Relaxed structures from a DFT study of the reaction Si2H6* → 2 SiH3* on Si-terminated NiSi2(111) precovered with 5.2 CH2CHCH2 per nm²

They can include metastable forms and reference structures, such as a clean host or a free molecule. Learned potentials proposed many of the starting structures, and made any amorphous part.

A slab (C18H30Ni36Si72), relaxed in rev-vdW-DF2 with the first 54 atoms held:
156
Lattice="11.5344 0 0 -5.7672 9.9891 0 0 0 30" pbc="T T F"
Si 0 2.22 6
Si 3.845 2.22 6
Si 7.69 2.22 6
Si -1.922 5.55 6
Si 1.922 5.55 6
Si 5.767 5.55 6
Si -3.845 8.879 6
Si 0 8.879 6
Si 3.845 8.879 6
Ni 1.922 1.11 6.785
Ni 5.767 1.11 6.785
Ni 9.612 1.11 6.785
Ni 0 4.44 6.785
Ni 3.845 4.44 6.785
Ni 7.69 4.44 6.785
Ni -1.922 7.769 6.785
Ni 1.922 7.769 6.785
Ni 5.767 7.769 6.785
Si 0 0 7.57
Si 3.845 0 7.57
Si 7.69 0 7.57
Si -1.922 3.33 7.57
Si 1.922 3.33 7.57
Si 5.767 3.33 7.57
Si -3.845 6.659 7.57
Si 0 6.659 7.57
Si 3.845 6.659 7.57
Si 1.922 1.11 9.139
Si 5.767 1.11 9.139
Si 9.612 1.11 9.139
Si 0 4.44 9.139
Si 3.845 4.44 9.139
Si 7.69 4.44 9.139
Si -1.922 7.769 9.139
Si 1.922 7.769 9.139
Si 5.767 7.769 9.139
Ni 0 0 9.924
Ni 3.845 0 9.924
Ni 7.69 0 9.924
Ni -1.922 3.33 9.924
Ni 1.922 3.33 9.924
Ni 5.767 3.33 9.924
Ni -3.845 6.659 9.924
Ni 0 6.659 9.924
Ni 3.845 6.659 9.924
Si 0 2.22 10.709
Si 3.845 2.22 10.709
Si 7.69 2.22 10.709
Si -1.922 5.55 10.709
Si 1.922 5.55 10.709
Si 5.767 5.55 10.709
Si -3.845 8.879 10.709
Si 0 8.879 10.709
Si 3.845 8.879 10.709
Si -1.912 3.315 12.285
Si 1.959 3.313 12.281
Si 5.803 3.329 12.301
Si -3.824 6.664 12.291
Si 0.021 6.661 12.288
Si 3.873 6.663 12.289
Si -5.731 9.962 12.28
Si -1.878 9.976 12.297
Si 1.96 9.98 12.303
Ni 0.021 2.193 13.005
Ni 3.881 2.211 13.044
Ni -1.909 5.543 13.031
Ni 1.943 5.542 13.009
Ni 5.793 5.57 13.033
Ni 0.045 8.862 13.048
Ni 3.893 8.869 13.047
Ni 7.722 2.212 13.069
Ni -3.802 8.872 13.055
Si 0.019 4.418 13.72
Si 1.954 1.109 13.808
Si 5.799 1.089 13.821
Si 9.64 1.079 13.843
Si 3.881 4.443 13.797
Si 7.686 4.446 13.814
Si -1.881 7.759 13.837
Si 1.978 7.764 13.851
Si 5.805 7.772 13.903
Si 0.045 2.208 15.395
Si 1.939 5.515 15.389
Si 3.931 2.22 15.511
Si 7.728 2.196 15.542
Si -1.892 5.512 15.466
Si 5.768 5.601 15.517
Si 0.102 8.828 15.525
Si 3.931 8.812 15.53
Si -3.727 8.885 15.477
Ni 0.02 4.406 15.95
Ni 3.86 4.452 16.044
Ni 1.982 1.139 16.067
Ni 5.819 1.053 16.067
Ni 9.666 1.091 16.101
Ni 7.689 4.433 16.055
Ni -1.827 7.724 16.099
Ni 2.019 7.701 16.119
Ni 5.923 7.819 16.209
Si 0.057 0.098 16.85
Si -1.871 3.333 16.888
Si 1.94 3.366 16.866
Si -3.733 6.602 16.916
Si 0.073 6.579 16.919
Si 2.001 9.924 16.949
Si -1.875 9.966 16.945
Si 5.78 3.34 16.961
Si 3.167 6.232 17.551
C 5.85 7.438 18.289
C 4.715 6.507 18.63
C 1.803 3.916 18.696
H 5.101 5.48 18.716
C 0.52 6.182 18.744
C 7.226 6.904 18.702
H 5.678 8.427 18.737
C 3.401 0.003 18.828
H 8.301 3.075 18.802
C 9.331 3.472 18.785
C 1.878 5.453 18.82
H -3.41 9.633 18.766
C 7.733 0.074 18.872
H 5.937 1.874 18.887
H 4.415 2.751 18.902
C 5.506 2.887 18.857
H -2.287 4.543 19.044
H 7.824 1.159 19.055
H 0.883 3.51 19.144
H 3.341 1.051 19.161
H 2.644 3.458 19.243
H -0.287 5.608 19.233
H -3.685 7.657 19.199
H 0.965 9.757 19.215
H 7.178 6.008 19.337
H 0.599 7.154 19.261
H 4.059 9.545 19.313
H 10.43 1.703 19.51
H -1.5 8.098 19.534
H 4.324 6.753 19.633
C 3.027 9.361 19.64
C -1.375 2.731 19.776
H 2.316 5.686 19.81
C -1.584 9.163 19.781
C 5.965 3.638 20.059
H 7.042 3.803 20.164
C 2.815 8.579 20.705
C -1.007 9.62 20.899
C -0.977 3.224 20.954
H 4.083 3.914 21.016
C 5.168 4.054 21.051
H 1.809 8.382 21.08
H 4.712 0.686 21.181
H -1.219 4.246 21.259
H 3.644 8.126 21.252
H -0.465 8.954 21.572
H -0.39 2.625 21.651
H 5.572 4.559 21.929
